compound & system & functional & remark & result \\
\hline
amorphous SiO$_{2}$ bearing 4.1 OH groups per square nanometer & Si atom (in C4H10O2Si; bonded to 2 O, and to 2 O of the surface) of the adsorbed product of the step O-H* + O-Si(OEt)3* → (O)2Si(OEt)2* + EtOH (earlier: Si(OEt)4 binds at O-H and loses OEt as EtOH), coverage 0.69 per nm² & HSE06 ΔSCF on r2SCAN+rVV10 geometries & its lab check passed, but had no case like this; one small patch, and a learned potential made the glass; the surface is metastable, as it has a lower form; the product may have lower forms & E$_{B}$(Si 2p3/2) (adsorbate-free surface E$_{vac}$ = 0, calibrated to one experimental line) 108.65 eV; ΔBE(Si 2p3/2) vs. the substrate peak -0.26 eV \\
silicon (100) surface in the 2×1 reconstruction with one fluorine atom bonded to each dimer atom & surface Si atom (bonded to F and 2 Si, and to O of the adsorbate; 1.4 Å below the adsorbate-free surface's top heavy atom; Si-F 1.61 Å, Si-Si 2.35 Å, Si-adsorbate O 1.65 Å) beside reacted H2O2 (split into 2 × OH (on Si)), coverage 0.85 per nm² & PBEsol ΔSCF on r2SCAN+rVV10 geometries & other products may be lower & E$_{B}$(Si 2p3/2) (adsorbate-free surface E$_{vac}$ = 0, calibrated to one experimental line) 107.59 eV; ΔBE(Si 2p3/2) vs. the substrate peak 1.96 eV \\
pristine NiSi(010) in the Pnma setting with b as the smallest lattice parameter & Si atom (bonded to 3 H, and to 2 Ni and Si of the surface) of intact adsorbed SiH3, coverage 0.89 per nm² & PBEsol ΔSCF on r2SCAN+rVV10 geometries & its lab check passed, but had no case like this; the thin slab distorts; the surface is metastable, as it has a lower form; at best metastable, as a reacted form is lower & binding energy E$_{b}$ of the silicon 2p3/2 level with respect to the Fermi energy after calibration to one experimental line 100.17 eV; ΔBE(Si 2p3/2) vs. the substrate peak 0.41 eV \\
bare CoSi2(111), ending in a Si-Co-Si trilayer & surface Si atom (bonded to 3 Co and 3 Si, and to O of the adsorbate; 0.1 Å below the adsorbate-free surface's top heavy atom) beside intact adsorbed SiMe3(OH), coverage 0.91 per nm² & PBEsol ΔSCF on r2SCAN+rVV10 geometries & its lab check passed, but had no case like this & binding energy E$_{b}$ of the silicon 2p3/2 level with respect to the Fermi energy after calibration to one experimental line 99.85 eV; ΔBE(Si 2p3/2) vs. the substrate peak 0.27 eV \\